DFT results

amorphous InGaZnO4 (cooled at 3 K/ps), O atom (bonded to 1 In and 3 Zn at 1.96 to 2.11 Å), defect-free, quenched sample 3 / DFT (r2SCAN) (remark: such values missed their lab check; a learned potential made the glass) / quadrupole coupling C_Q of ¹⁷O -2.84 MHz / field-gradient asymmetry η 0.22